First-principles data

compound & symmetry & case & functional & static permittivity \\
\hline
KYO2 & R-3m & - & GGA-PBE & 15.3 \\
Mg2ZnO3 & Immm & -0.8% biaxial strain in the (010) plane & GGA-PBEsol & 13.3 \\